| Crystal | Space group | Method | Remark | Magnetic moment [μ_B/atom] |
|---|---|---|---|---|
| Sc3MnAl3Si2 (scandium manganese aluminum silicide) | #189 | r²SCAN | not the ground state | 0.21 |